Simulation summary

Crystal & Symmetry & Theory & Result \\
\hline
Ga$_{2}$AgHf$_{3}$ & P4/mmm, no. 123 & PET-OMat-S (machine-learned potential) & shear modulus (Hill average) 38.15 GPa; Young's modulus (Hill average) 102.5 GPa; elastic constant C11 148.0 GPa; elastic constant C12 77.79 GPa; elastic constant C13 97.10 GPa; elastic constant C33 138.1 GPa \\
Ga2SbS4 & I4/m & MACE-MPA-0 (machine-learned potential) & shear modulus (Hill average) 14.71 GPa; Young's modulus (Hill average) 33.14 GPa; elastic constant C11 39.39 GPa; elastic constant C12 -9.02 GPa; elastic constant C13 2.75 GPa; elastic constant C33 74.51 GPa \\
SnTaSi$_{2}$CGe$_{3}$ & Cm, no. 8 & PET-MAD-S 1.6 (machine-learned potential) & shear modulus (Hill average) 31.73 GPa; Young's modulus (Hill average) 83.85 GPa; Poisson's ratio (Hill average) 0.321; longitudinal speed of sound in a polycrystal 4.549 km/s; transverse speed of sound in a polycrystal 2.334 km/s; elastic Debye temperature 282.7 K \\
Sn$_{4}$AuCuPd$_{4}$ & C2/m, no. 12 & MACE-MPA-0 (machine-learned potential) & shear modulus (Hill average) 16.08 GPa; Young's modulus (Hill average) 45.38 GPa; highest zone-centre vibration of the computed cell 161.5 cm⁻¹; energy of mixing from Pd2AuSn2 and Pd2CuSn2 in the P-3m1 structure 2.289 meV/atom; Poisson's ratio (Hill average) 0.411; longitudinal speed of sound in a polycrystal 3.290 km/s \\